First-principles data

formula	system	method	remark	initial-state O 1s core-level shift (CLS) from the mean O binding energy in the defect-free film [eV]	initial-state contribution to the O 1s binding energy shift, referenced to the same atom with no defect present [eV]
amorphous InGaZnO4 (cooled at 270 K/ps)	O atom (bonded to 2 In and 2 Ga; 3.80 Å from the defect) at interstitial H (charge +1; as a hydroxyl; nearest metals Zn at 2.4 Å, Zn at 2.5 Å, Zn at 2.6 Å, Ga at 2.6 Å and In at 2.6 Å)	r2SCAN	not checked against measurements; a learned potential made the glass; without the cell's charged background, about 0.2 eV higher per unit of positive charge; with the core hole its sign may differ	0.61	0.06